Calculations on H_{i}-H_{i} in alpha-Al2O3 (charge 0, Ci symmetry, local vibrational mode: the highest of 5, mainly a stretch of H-H) with PBEsol at r2SCAN's lattice yield a harmonic wavenumber ν̃ of 4438 cm^-1.
With detailed balance with unit sticking on rev-vdW-DF2, we obtain for H2O* on TiSi2(131) (C54 phase, Si/Ti termination, cell with a < b < c) (remark: this method missed its lab check on binding energies) a log10 k_des(200 °C) in s⁻¹ of 3.9, a log10 k_des(300 °C) in s⁻¹ of 5.8 and a log10 k_des(400 °C) in s⁻¹ of 7.1.
With DFT-r2SCAN, we obtain for amorphous In-Sn-Zn oxide (In:Sn:Zn = 1:1:1) (remark: a learned potential made the glass; not checked against measurements) a mean In–O bond length, d(In–O) of 2.192 Å, a mean Sn–O bond length, d(Sn–O) of 2.079 Å, a mean Zn–O bond length, d(Zn–O) of 2.036 Å, a mean CN(In) of 5.60, a mean CN(Sn) of 5.83 and a mean CN(Zn) of 4.35.
Calculations on gaseous TaI (name: tantalum monoiodide) with ωB97M-V without VV10//ωB97X-D3(BJ) (remark: not checked against measurements; a ground state's spin is unsure) yield an orientationally averaged static electronic polarizability of 16.0 Å^3.
Calculations on W(CH3)2* + H* -> W(CH3)* + CH4* on W (110) with rev-vdW-DF2 (remark: this method puts whole depositions too far uphill) yield a reaction energy at infinite separation of the adsorbed species of 1.15 eV.
Calculations on SiFI adsorbed on Si-terminated IrSi(011) (axes b < a < c) with optB88-vdW//rev-vdW-DF2 (remark: the same calculation in rev-vdW-DF2 missed its lab check) yield a formation energy relative to HF(g), SiH4(g), HI(g) and H2(g) of -3.69 eV.
Calculations on N on O's site next to Si on Ga's site in InGaZnO4 [P2/m] (Ga and Zn ordered in rows, charge 0, C1 symmetry, local vibrational mode: the 2nd highest of 4, mainly a stretch of O-Si) with HSE06 at r2SCAN's lattice (remark: its lab check passed, but had no case like this) yield a harmonic wavenumber ν̃ of 846 cm^-1.
With DFT-PBEsol, we obtain for Si substitution for Ni at the (111) TB in MnP-type NiSi (boundary-plane supercell of 1.14 nm² containing one antisite atom) (remark: not checked against measurements; the cut leaves faces that lie above the crystal's plain ones) a Rice-Wang change in work of separation per antisite atom, with the antisite atom left at its as-cleaved site (negative = embrittling) of -0.56 eV.